First-principles data

Within r2SCAN+U+rVV10, orthorhombic Cs2CoI4 (Pnma) is found to have an average Bader charge of Cs of 0.84 e, an average Bader charge of Co of 0.87 e and an average Bader charge of I of -0.64 e.